DFT results

| compound | system | method | remark | initial-state contribution to the O 1s binding energy shift from the average over O atoms in the defect-free film [eV] | initial-state oxygen 1s core-electron binding energy minus that of the same atom without the defect [eV] |
|---|---|---|---|---|---|
| amorphous ternary oxide containing gallium and zinc in a mole ratio of 2 to 1 | O atom (bonded to 3 Ga; 3.38 Å from the defect) at interstitial H (charge +1; as a hydroxyl; nearest metals Zn at 2.3 Å, Ga at 2.4 Å, Zn at 2.8 Å, Ga at 3.0 Å and Ga at 3.1 Å) | DFT-r2SCAN | not checked against measurements; a learned potential made the glass; without the cell's charged background, about 0.2 eV higher per unit of positive charge; with the core hole its sign may differ | 0.70 | 0.13 |
| amorphous InGaZnO4 (cooled at 270 K/ps) | O atom (bonded to 2 Ga and 2 Zn; 3.17 Å from the defect) at an O vacancy with one H 2.1 Å away (charge -1; as H on metal; the missing O was bonded to 1 Ga and 3 Zn; the metals nearest to the vacant site are Ga at 1.7 Å, Zn at 1.8 Å, Zn at 2.0 Å, Zn at 2.6 Å and Zn at 2.7 Å) | DFT-r2SCAN | not checked against measurements; a learned potential made the glass; it may ionize in a larger cell; metals trap two of the electrons, and in HSE06 such forms are almost never as stable as charge +1; includes a lasting rearrangement of the glass; without the cell's charged background, about 0.2 eV higher per unit of positive charge; with the core hole its sign may differ | 0.06 | 0.02 |